Simulation summary

crystal & symmetry & functional & energy difference ΔE with respect to the I4mm phase [meV atom⁻¹] \\
\hline
O6 Pb2 Ti1 Zr1 & P4mm & MACE-MPA-0 (machine-learned potential) & -11.87 \\